Q: What does PBEsol give for randomly placed Ru atoms on Cu sites in CuAl2 [I4/mcm] (6.2 per 100 lattice sites, or 19% of the Cu sites)?
A: The density is 4.69 g/cm³ and the volume change from the perfect crystal with as many sites (uncertain by 0.5 points or more) is 1.3 %.

Task: estimate the r2SCAN ΔSCF on r2SCAN+rVV10 geometries result for a Cl atom (bonded to Si, and to Ga of the surface; Cl-Si 2.13 Å, Cl-surface Ga 2.53 Å; one of 2 alike) of intact adsorbed Si2Cl6 on GaN(10-10) (clean surface) (at a coverage of 1.01/nm²) (remark: its lab check passed, but had no case like this; partly dissociated, with a bond stretched by over 18%; at best metastable, as a reacted form is lower).
Answer: core-level Cl 2p3/2 binding energy (from the vacuum level of the adsorbate-free surface, calibrated to one measured line) 205.39 eV

Q: What does HSE06 give for substitutional C on the Si site with added F near the SiO2/4H-SiC{0001} interface (3.2 Å from the SiO2/4H-SiC(0001) Si-face interface (interface 1), on the 4H-SiC side) (remark: one site in one model; a metastable level; includes a wider rearrangement of the stack; this method missed its lab check)?
A: The transition level above valence band of 4H-SiC (+3/+2) is 0.71 eV.

Task: estimate the RPBE on r2SCAN geometries result for Sn_W substitutional defect in amorphous Ni55W45 (average over sites) (remark: the same calculation in r2SCAN missed its lab check; a learned potential made the glass; only 1 site gave a value; sites were chosen for an easy hop of the host's atom).
Answer: activation energy of the vacancy hop relative to W's own (barrier difference less binding) -1.37 eV

Q: What does HSE06 on r2SCAN geometries give for a Zn atom (bonded to 4 O; 2.71 Å from the defect) (the higher in coupling of 2 such) at an O vacancy (charge +2; the missing O was bonded to 1 Ga and 2 Zn; nearest metals Ga at 2.4 Å, Zn at 2.7 Å, Zn at 2.7 Å, Zn at 2.7 Å and Zn at 2.8 Å) in amorphous Ga-Zn oxide (Ga:Zn = 1:5) (remark: such values missed their lab check; a learned potential made the glass)?
A: The quadrupole coupling C_Q of ⁶⁷Zn is 26.2 MHz.

Q: What does LC-ωPBE-D3(BJ)/SMD//B3LYP-D4 give for the aqueous cleavage of the Si-H bond of Si-H at a corner of a ten-atom cage cut from silicon and capped with H, as on a (111) face (a cluster model of silicon) by F⁻ with NH4⁺ (3 additional explicit water molecules, 1 M preassociated etchant, associative pathway) (remark: this method missed its lab check; the change with temperature is unreliable)?
A: The log10 of the Eyring rate per bond in s⁻¹ (80 °C, 1 mol/L of preassociated etchant) is -9.3.

Task: estimate the PBEsol on HSE06 geometries result for a nitrogen–yttrium defect pair (N_O–Y_La) in hexagonal lanthanum(III) oxide (charge 0, spin 1/2, on the O site with 6 La at a mean 2.73 Å, about Cs symmetry, nucleus: La with 6 O at 2.35 to 2.73 Å and 1 N at 2.87 Å, 2.87 Å from the atom with the most spin).
Answer: net spin on the atom (in its Voronoi cell) -0.001 electrons

Task: estimate the transition-state theory on PBEsol with r2SCAN+rVV10's prefactor result for an Al adatom on Au(100) (remark: the same calculation in r2SCAN+rVV10 missed its lab check on barriers; the prefactor is assumed, and may be tenfold off; only a scale, as the barrier is under 3 kT).
Answer: rate per path of exchange with a surface atom (400 °C) 5.2e+11 s⁻¹

Task: estimate the rev-vdW-DF2 result for a parallel bilayer of CdI2-type ZnCl2 on GaS midway between AbbA BcA and AbbA CaB stacking (site order bottom to top, uppercase = anion, coherently strained layers) (remark: not checked against measurements).
Answer: energy relative to AbbA BcA stacking 11.09 meV per unit cell, interlayer spacing between the facing atomic planes 3.221 Å and electrostatic potential step (vacuum above minus below) 68.7 mV

Task: estimate the DD-PBE0 on HSE06 geometries result for Mn on Si's site in 3C-SiC [F-43m] (3C polytype, charge 0, spin 3/2, about Cs symmetry, nucleus: Si with 4 C at 1.88 to 1.89 Å, 3.09 Å from the atom with the most spin, mean of 2 alike, the higher in isotropic coupling's size of 2 such) (remark: the isotropic part lacks core polarization).
Answer: isotropic ²⁹Si hyperfine coupling a -11.6 MHz and axial ²⁹Si hyperfine coupling b (A∥ = a + 2b) -0.83 MHz

Q: What does r2SCAN on HSE06 geometries give for a beryllium–sulfur defect pair (Be_C–S_C) in diamond (carbon) (charge -1, spin 1/2, about Cs symmetry, nucleus: C with 4 C at 1.54 to 1.56 Å, 2.96 Å from the atom with the most spin)?
A: The net spin on the atom (in its Voronoi cell) is 0.011 electrons.

Q: What does LAK on r2SCAN geometries give for a Ga atom (neighbours O at 1.84, 1.88, 1.92 and 1.99 Å; nearest metal Ga at 2.72 Å; 1.82 Å from the defect) at an O vacancy with one H 2.5 Å away (charge 0; as H on metal; the missing O was bonded to 3 Ga; the metals nearest to the vacant site are Ga at 1.8 Å, Ga at 1.8 Å, Ga at 2.5 Å, Ga at 3.1 Å and Ga at 3.4 Å) in non-crystalline Ga2O3 (remark: a learned potential made the glass; this form is never the stable one in HSE06)?
A: The net s spin on the atom (in its PAW sphere) is 0.017 electrons, the net p spin on the atom (in its PAW sphere) is 0.023 electrons and the net d spin on the atom (in its PAW sphere) is 0.011 electrons.

Q: What does LAK on r2SCAN geometries give for a Ga atom (bonded to 4 O; 3.72 Å from the defect) at interstitial H (charge -1; as a hydroxyl; nearest metals Ga at 2.3 Å, Ga at 2.3 Å, Ga at 2.7 Å, In at 2.8 Å and In at 2.9 Å) in amorphous phase of In-Ga-Zn-O with 2:3:1 cation stoichiometry (remark: such values missed their lab check; a learned potential made the glass; metals trap two of the electrons, and in HSE06 such forms are almost never as stable as charge +1)?
A: The quadrupole coupling C_Q of ⁷¹Ga is 19.2 MHz.

Task: estimate the r2SCAN-D4/SMD//B3LYP-D4 result for H3PO4-induced splitting of Zr(OH)3-OZr(OH)3 (ZrO2 model cluster) at its Zr–O bond under aqueous conditions (alternative path (not the lowest found) with the incoming ligand adding to the metal first, 2 extra explicit waters, 1 M etchant) (remark: this method missed its lab check; the metal has fewer neighbors than in many solids, so may react far more easily than its film; the metal may hold too few waters; ωB97M-V's barriers on metals are below measured ones; forms with a further bridge, which can be much lower, were left out).
Answer: Gibbs energy barrier at 25 °C (largest rise from the reactants or any minimum reached first) 54.1 kJ/mol

Task: estimate the r2SCAN+rVV10 result for the reaction O-H* + O-Al(OMe)2* → (O)2Al(OMe)* + MeOH (later ligand exchange; following O-H* + Al(OMe)3 → O-Al(OMe)2* + MeOH; the grafted Al is bonded to one O and two OH of the surface) on hydroxylated α-phase Al2O3(0001) at 15.3 bridging OH per nm² (in-plane supercell area of 1.37 nm²) (remark: not checked against measurements).
Answer: reaction energy (to the separated products) 0.64 eV, reaction energy (to the adsorbed products, before desorption) -0.11 eV and desorption energy of the gaseous product 0.75 eV

Q: What does HSE06 on r2SCAN geometries give for a Zn atom (bonded to 5 O; to 4 O without the defect; 3.40 Å from the defect) at an O vacancy (charge +2; the missing O was bonded to 2 In and 2 Zn; nearest metals In at 2.2 Å, Zn at 2.2 Å, In at 2.3 Å, Zn at 2.8 Å and Zn at 3.4 Å) in amorphous ternary oxide containing indium and zinc in a mole ratio of 1 to 2 (remark: such values missed their lab check; a learned potential made the glass)?
A: The quadrupole coupling C_Q of ⁶⁷Zn is 31.6 MHz.

Q: What does r2SCAN + one-dimensional multiphonon theory with HSE06 coupling give for a boron–carbon defect pair (B_Si–C_N) in beta-trisilicon tetranitride (3-fold Si-coordinated N site, mean distance 1.74 Å, total magnetic moment 1 μB for q = -1 and 0 μB for q = -2, metastable configuration for q = -1) (remark: the pair isn't bound at some charges; other routes probably dominate; such values missed their lab check badly, and real capture can be far faster)?
A: The direct multiphonon capture cross-section at 300 K (electron capture at charge -1) is 2.4e-24 cm².

Q: What does ωB97M-V/C-PCM//B3LYP-D4 give for the WO2(OH)-NHWO2OH + H2O2 reaction (aq, W–N cleavage, O–O retained, cluster model of oxidized W nitride surface) (pathway with the entering group first bound to the metal, at 1 M etchant with 3 more explicit waters) (remark: this method missed its lab check; the metal has fewer neighbors than in many solids, so may react far more easily than its film; the metal may hold too few waters; ωB97M-V's barriers on metals are below measured ones; forms with a further bridge, which can be much lower, were left out)?
A: The Gibbs energy barrier at 25 °C (largest rise from the reactants or any minimum reached first, even off the path) is 35.1 kJ/mol and the log10 of the Eyring rate per bond in s⁻¹ (25 °C, 1 mol/L of etchant) is 6.7.

Q: What does HSE06 band edges on the r2SCAN+rVV10 line-up give for a wurtzite Al0.86Sc0.14N(0001) capacitor with short-circuited Al(111) electrodes (thickness 8 cation planes, cation-ordered alloy (zigzag chains of the less abundant cation), fcc-Al strained in plane to the ferroelectric, atomically sharp interfaces, monodomain) (remark: this method missed its lab check; an electrode reconstructed)?
A: The electron barrier (interface that the polarization points away from) is 1.64 eV, the electron barrier (interface that the polarization points toward) is 1.89 eV, the hole barrier (interface that the polarization points away from) is 3.24 eV and the hole barrier (interface that the polarization points toward) is 2.98 eV.

Task: estimate the HSE06-D3(BJ)//r2SCAN+rVV10 result for the reaction Si3H8(g) → Si2H5* + SiH3* (dissociative adsorption; Si2H5 goes to the Si adatom and SiH3 to the Si rest atom) at an adatom and the nearest rest atom (bare Si and bare Si) on clean Si(111)-2×2 adatom model (in-plane supercell area of 1.54 nm²) (remark: not checked against measurements).
Answer: adsorption energy before reaction (negative if bound) -0.75 eV and reaction energy (from the separated reactants to the product) -2.50 eV

Q: What does HSE06 on r2SCAN geometries give for an O atom (bonded to 3 In and 1 Zn; to 4 In without the defect; 2.79 Å from the defect) at an O vacancy holding one H (charge -1; as H on metal; the missing O was bonded to 4 In; nearest metals In at 1.9 Å, In at 2.0 Å, In at 2.3 Å, In at 2.9 Å and Zn at 3.7 Å) in amorphous ternary oxide containing indium and zinc in a mole ratio of 5 to 1 (remark: such values missed their lab check; a learned potential made the glass; it may ionize in a larger cell; metals trap two of the electrons, and in HSE06 such forms are almost never as stable as charge +1)?
A: The quadrupole coupling C_Q of ¹⁷O is 2.75 MHz.

Task: estimate the rev-vdW-DF2//r2SCAN+rVV10 result for the etch reaction BaF2(s) + 2 H(Me2amd)(g) → Ba(Me2amd)2(g) + 2 HF(g) (Me2amd = N,N'-dimethylacetamidinate) of crystalline BaF2 [Fm-3m] (remark: only r2SCAN+rVV10 has a lab check's verdict).
Answer: overall reaction energy per atom removed 5.12 eV

Task: estimate the rev-vdW-DF2 + harmonic transition-state theory result for F out-diffusion at the Al/Co-terminated CoAl(110) surface (fluorine overlayer of 4.4 atoms/nm² (3 per cell), most loosely bound atom migrating from its most stable interstitial site in the top 2.15 Å to its most stable adsorption site, others left adsorbed) (remark: not checked against measurements).
Answer: log10 of the rate constant in s⁻¹ (200 °C) 12.4, log10 of the rate constant in s⁻¹ (300 °C) 12.5 and log10 of the rate constant in s⁻¹ (400 °C) 12.6

Q: What does r2SCAN give for a suspended 0.79 nm diameter [0001]-oriented nanowire of tantalum heminitride (Ta2N) [P-3m1] (wire stoichiometry Ta12N6, 18 atoms in the 1D unit cell)?
A: The share of the bulk's bonds lost in the ideal cut (bonds of up to 2.61 Å) is 28 % and the share of undercoordinated atoms in the ideal cut is 67 %.